First-principles data

1. baddeleyite-type HfO2, W–H defect pair (W(Hf)–H(i)), charge -1, spin 1, about C1 symmetry, nucleus: O with 2 Hf at 2.04 to 2.06 Å and 1 W at 2.18 Å, 2.18 Å from the atom with the most spin: HSE06 principal ¹⁷O hyperfine value (smallest in size) -0.59 MHz, principal ¹⁷O hyperfine value (middle in size) -2.86 MHz, principal ¹⁷O hyperfine value (largest in size) -5.89 MHz, core-polarization part of the isotropic ¹⁷O hyperfine coupling 0.51 MHz